First-principles data

crystal & symmetry & theory & result \\
\hline
double perovskite Sr$_{2}$DySbO$_{6}$ & - & r²SCAN & average Bader volume per Sr atom 16.6 Å^3; average Bader volume per Dy atom 12.9 Å^3; average Bader volume per Sb atom 8.8 Å^3; average Bader volume per O atom 14.3 Å^3 \\
SrCrN$_{3}$ & P2$_{1}$/m, #11 & r²SCAN & average Bader volume per Sr atom 17.5 Å^3; average Bader volume per Cr atom 9.0 Å^3; average Bader volume per N atom 14.0 Å^3 \\
HfZrIn & I4mm & r²SCAN & average Bader volume per Hf atom 21.8 Å^3; average Bader volume per Zr atom 18.6 Å^3; average Bader volume per In atom 26.7 Å^3 \\
Ag$_{3}$GeF$_{7}$ & Cm, #8 & r²SCAN & average Bader volume per Ag atom 18.7 Å^3; average Bader volume per Ge atom 5.5 Å^3; average Bader volume per F atom 13.1 Å^3 \\
NaTlHfCl$_{6}$ & P$\bar{3}$1c, #163 & r2SCAN+rVV10 & average Bader volume per Na atom 9.1 Å^3; average Bader volume per Tl atom 32.5 Å^3; average Bader volume per Hf atom 11.5 Å^3; average Bader volume per Cl atom 34.1 Å^3 \\
YGaCl4 & C2/c & r2SCAN+rVV10 & average Bader volume per Y atom 13.9 Å^3; average Bader volume per Ga atom 28.6 Å^3; average Bader volume per Cl atom 31.7 Å^3 \\
SrMn$_{4}$P$_{2}$ & Cmmm, #65 & r²SCAN & average Bader volume per Sr atom 18.7 Å^3; average Bader volume per Mn atom 13.1 Å^3; average Bader volume per P atom 24.9 Å^3 \\
Ca$_{3}$Co$_{3}$(AsO$_{4}$)$_{4}$ & P2$_{1}$/c, #14 & r2SCAN+U & average Bader volume per Ca atom 12.4 Å^3; average Bader volume per Co atom 10.7 Å^3; average Bader volume per As atom 7.7 Å^3; average Bader volume per O atom 15.6 Å^3 \\